Computed values

1. HF-treated Si(111) (starting termination of one H per top Si, uptake of 1.7 HF per nm²), recoil ejection of Si from the surface, kick along the outward normal to the Si atom and not to its ligands, which has 1 Si-Si, 2 Si-F and 1 Si-H bonds to the surface or its ligands and lies 0.65 Å below the highest atom, 1.15 nm² cell at 0 K: r2SCAN molecular dynamics (remark: not checked against measurements; may be off, as the trajectory didn't conserve energy well) estimated residual outward kinetic energy of SiHF₂ after escape, for a recoil energy of 5.19 eV 0.21 eV